a shorted capacitor of polar (Pca21) Hf0.5Zr0.5O2 (001) between Ti-ended TiN(111) electrodes, 8 cation planes thick, ordered alloy, rock-salt TiN strained to fit the film, abrupt single-domain model, polarization counted from cubic fluorite, polarized from bottom to top, with one O vacancy between cation planes 3 and 4 from the bottom, on a site that is threefold in the bulk, one per 79 Å², neutral cell / r2SCAN+rVV10 (remark: not checked against measurements; the film became distorted at an interface) / energy of vacancy formation (uncorrected, O2 reservoir at 0 K) 6.77 eV / electrons transferred from defect to bottom-electrode atoms (Bader) 0.00 / Bader electron transfer ΔN (defect → top-electrode atoms) -0.01
shorted FeCAP made of (111)-oriented Pca21 Hf0.5Zr0.5O2 and Ru(0001) electrodes, 6 cation planes thick, ordered alloy, hcp Ru strained to fit the film, abrupt single-domain model, polarization counted from cubic fluorite, polarized from bottom to top, with one O vacancy just under cation plane 3 from the bottom (by its place in the cubic fluorite), on a site that is threefold in the bulk, one per 45 Å², neutral cell / PBEsol on r2SCAN+rVV10 geometries (remark: not checked against measurements; includes a change in the film far from the defect) / energy of vacancy formation (uncorrected, O2 reservoir at 0 K) 5.98 eV
shorted FeCAP made of (001)-oriented Pca21 Hf0.5Zr0.5O2 and Mo(110) electrodes, 8 cation planes thick, ordered alloy, bcc Mo strained to fit the film, abrupt single-domain model, polarization counted from cubic fluorite, polarized from bottom to top, with one O vacancy between cation planes 3 and 4 from the bottom, on a site that is threefold in the bulk, one per 79 Å², neutral cell / PBEsol with a finer k-mesh on r2SCAN+rVV10 geometries (remark: not checked against measurements; the defect is spread over several sites; includes a change in the film far from the defect) / energy of vacancy formation (uncorrected, O2 reservoir at 0 K) 5.75 eV